Calculated properties

Compound, Space group, System, Method, Remark, Result
CeAgSi₂, "Cmcm, no. 63", "(001) surface plane, 4.1 Å thick layer", r2SCAN meta-GGA, -, density of states within about 0.2 eV of the Fermi level 0.721 states/eV per atom; spin polarisation near the Fermi level 43.03 %; largest spin moment on one atom 0.895 μB
SrRhSn, "P4/nmm, no. 129", "(100) surface plane, 11.2 Å thick layer", MS-PBEl, -, density of states within about 0.2 eV of the Fermi level 0.573 states/eV per atom
Sr₆InAl, "I4/mmm, no. 139", "(100) surface plane, 5.7 Å thick layer", r2SCAN meta-GGA, doubtful, density of states within about 0.2 eV of the Fermi level 0.810 states/eV per atom
CrRh₂, "I4/mmm, no. 139", "(110) surface plane, 9.4 Å thick layer", DFT (PBEsol), -, density of states within about 0.2 eV of the Fermi level 1.156 states/eV per atom
ZrIr2In, I4/mmm, "(100) surface, 6.4 Å film", DFT (PBEsol), -, density of states within about 0.2 eV of the Fermi level 0.850 states/eV per atom
MnAu₃, "P6₃/mmc, no. 194", -, DFT (PBEsol), not the ground state, density of states within about 0.2 eV of the Fermi level 0.479 states/eV per atom; spin polarisation near the Fermi level -33.82 %; largest spin moment on one atom 4.125 μB
Ca2CuGe2, C2/m, -, DFT (PBEsol), -, density of states within about 0.2 eV of the Fermi level 0.334 states/eV per atom; shear modulus (Hill average) 44.41 GPa; Young's modulus (Hill average) 107.7 GPa; Poisson's ratio (Hill average) 0.212; longitudinal speed of sound in a polycrystal 5.114 km/s; transverse speed of sound in a polycrystal 3.092 km/s
Sc₂PtPd, "Fm3̄m, no. 225", -, HSE06 hybrid DFT, -, density of states within about 0.2 eV of the Fermi level 0.489 states/eV per atom; mean Fermi velocity 7.514 10⁵ m/s
Sr2Sn2Bi, Cmmm, -, v2-sregTM, -, density of states within about 0.2 eV of the Fermi level 0.341 states/eV per atom
HfFeGe, P4/nmm, "(001) surface, 18.7 Å film", DFT-LDA, -, density of states within about 0.2 eV of the Fermi level 0.427 states/eV per atom
Ru2Co3Al5, P4/mmm, -, mTASK, -, density of states within about 0.2 eV of the Fermi level 0.340 states/eV per atom
PtAu₃, "P6̄m2, no. 187", "(112̄0) surface plane, 8.4 Å thick layer", HISS, doubtful, density of states within about 0.2 eV of the Fermi level 0.278 states/eV per atom
Ba₄SnP, "P4/mmm, no. 123", "(101) surface plane, 18.2 Å thick layer", r2SCAN meta-GGA, -, density of states within about 0.2 eV of the Fermi level 0.575 states/eV per atom
NiCuAl₃, "R3m, no. 160", "(112̄0) surface plane, 6.9 Å thick layer", HISS, doubtful, density of states within about 0.2 eV of the Fermi level 0.307 states/eV per atom
TaSe₂, "R3̄m, no. 166", -, vdW-DF2, -, density of states within about 0.2 eV of the Fermi level 0.699 states/eV per atom; mean Fermi velocity 3.895 10⁵ m/s
Ru2AlP, Cmcm, -, DFT (PBEsol), -, density of states within about 0.2 eV of the Fermi level 0.365 states/eV per atom
SrNbIr, P4/nmm, "(100) surface, 9.1 Å film", DFT-LDA, -, density of states within about 0.2 eV of the Fermi level 1.132 states/eV per atom
V₅Mo₂, -, "(100) slab, roughly 9 Å in thickness, a {332} face of the cubic parent, outermost vanadium substituted with niobium", r2SCAN meta-GGA, -, density of states within about 0.2 eV of the Fermi level 0.909 states/eV per atom
Sc₂RuAl₃, "P6₃/mmc, no. 194", "(101̄0) surface plane, 4.6 Å thick layer", r2SCAN+SOC, -, density of states within about 0.2 eV of the Fermi level 0.702 states/eV per atom
TaCuZn2, P4mm, "(110) surface, 5.9 Å film", HISS+SOC, -, density of states within about 0.2 eV of the Fermi level 0.355 states/eV per atom
Hf₂RhZn, -, "(110) slab, thickness ~9 Å, Au replacing the outermost Rh atoms", r2SCAN meta-GGA, -, density of states within about 0.2 eV of the Fermi level 0.921 states/eV per atom
YRhNiB₂C, "I4̄m2, no. 119", "(100) surface plane, 5.4 Å thick layer", DFT (PBEsol), -, density of states within about 0.2 eV of the Fermi level 0.421 states/eV per atom
Sc4CP2, Pbam, "(010) surface, 10.3 Å film", vdW-DF3-opt2, -, density of states within about 0.2 eV of the Fermi level 0.928 states/eV per atom
Hf₂CrN₃, "Immm, no. 71", "(010) surface plane, 8.9 Å thick layer", N12, -, density of states within about 0.2 eV of the Fermi level 0.246 states/eV per atom; spin polarisation near the Fermi level -58.08 %; largest spin moment on one atom 3.147 μB
Fe₃Pt, "I4/mmm, no. 139", "(100) surface plane, 5.5 Å thick layer", HISS, "doubtful: the run may have ended in a false, metastable or unconverged electronic or spin state", density of states within about 0.2 eV of the Fermi level 0.216 states/eV per atom; spin polarisation near the Fermi level -5.18 %; largest spin moment on one atom 3.453 μB
Pd₆SnTe₂, "I4mm, no. 107", "(100) surface plane, 6.0 Å thick layer", DFT (PBEsol), -, density of states within about 0.2 eV of the Fermi level 0.535 states/eV per atom
Ru₂Si, "C2/m, no. 12", "(001) surface plane, 10.8 Å thick layer", HSE12s, -, density of states within about 0.2 eV of the Fermi level 0.421 states/eV per atom
Hf₃Zr₃AuSb₂, "P6̄2m, no. 189", -, DFT (PBEsol), -, density of states within about 0.2 eV of the Fermi level 0.588 states/eV per atom; shear modulus (Hill average) 66.43 GPa; Young's modulus (Hill average) 170.6 GPa; elastic constant C11 224.6 GPa; elastic constant C12 93.22 GPa; elastic constant C13 95.92 GPa
ZrTiN₂, "I4₁/amd, no. 141", "(001) surface plane, 8.8 Å thick layer", DFT-LDA, -, density of states within about 0.2 eV of the Fermi level 0.525 states/eV per atom
Pt₃SSe₂Te₃, "Cm, no. 8", "freestanding sheet, 2L", HSE06 hybrid DFT, -, density of states within about 0.2 eV of the Fermi level 0.152 states/eV per atom
Nb5Bi, Cmmm, "(100) surface, 9.2 Å film", rMS-RPBEl, -, density of states within about 0.2 eV of the Fermi level 0.897 states/eV per atom
SrIrBN, "P4/nmm, no. 129", -, HSE12, -, density of states within about 0.2 eV of the Fermi level 0.211 states/eV per atom